Calculated properties

orthorhombic Ta2W3 (space group Fmmm) by PBEsol => cell length a 3.180 Å, lattice parameter b 4.558 Å, unit-cell edge length c 22.61 Å, mass per unit volume 18.51 g/cm3, average nearest-neighbor distance 2.733 Å, shortest bond length from Ta to its first coordination sphere 2.774 Å
orthorhombic ordered Hf0.5Zr0.5N (space group Pmmn), -2% biaxial strain in the (001) plane by r2SCAN => cell length a 3.097 Å, lattice parameter b 5.340 Å, unit-cell edge length c 5.538 Å, mass per unit volume 10.80 g/cm3, average nearest-neighbor distance 2.232 Å, shortest bond length from Hf to its first coordination sphere 2.221 Å
hexagonal HfWN2 (space group P-6m2) by PBEsol => cell length a 2.942 Å, unit-cell edge length c 5.667 Å, mass per unit volume 15.26 g/cm3, average nearest-neighbor distance 2.174 Å, shortest bond length from Hf to its first coordination sphere 2.293 Å, longest Hf bond length in the first coordination shell 2.293 Å
SnCuO2, free-standing 2D crystal by PBEsol => cell length a 3.789 Å, average nearest-neighbor distance 2.002 Å, vertical distance between the top and bottom atoms 1.525 Å, shortest bond length from O to its first coordination sphere 1.926 Å, longest O bond length in the first coordination shell 1.926 Å